First-principles data

- TaSi (P63/mmc), (0001) surface, 9.8 Å film: PBE (remark: doubtful: it includes the strain energy of another functional's geometry) surface energy per unit area 1.21 J/m2
- AlCu(101) (P4/mmm), 10.7-Å-thick slab: PBEsol surface energy per unit area 0.81 J/m2
- CsNa3O2 (C2/m), (100) surface, 20.1 Å film: LDA (remark: doubtful: it includes the strain energy of another functional's geometry) surface energy per unit area 0.35 J/m2
- MoGeSi(010) (Cmmm), 12.1-Å-thick slab: MACE-MPA-0 (machine-learned potential) surface energy per unit area 1.70 J/m2
- CoNiSi4(11-20) (R-3m), 5.7-Å-thick slab: PET-OMat-S (machine-learned potential) surface energy per unit area 1.52 J/m2
- TaIrSi2(110) (Pmn21), 10.0-Å-thick slab: PET-MAD-S 1.6 (machine-learned potential) surface energy per unit area 1.27 J/m2
- GaBAsSb (R3m), (11-20) surface, 5.7 Å film: LDA surface energy per unit area 0.96 J/m2
- Cu2TlSe2(100) (I4/mmm), 5.7-Å-thick slab: BLYP (remark: doubtful: it includes the strain energy of another functional's geometry) surface energy per unit area -0.01 J/m2
- BaSrF4 (Pmn21), (100) surface, 6.0 Å film: PBE surface energy per unit area 0.45 J/m2
- antifluorite Li2S (Fm-3m), (110) surface, 6.0 Å film: r2SCAN surface energy per unit area 0.61 J/m2
- In2GaPAs2(11-20) (P3m1), 4.2-Å-thick slab: LDA (remark: doubtful: it includes the strain energy of another functional's geometry) surface energy per unit area 0.59 J/m2
- Al3Ni2(10-11) (R-3m), 4.7-Å-thick slab: PET-OMat-S (machine-learned potential) surface energy per unit area 1.46 J/m2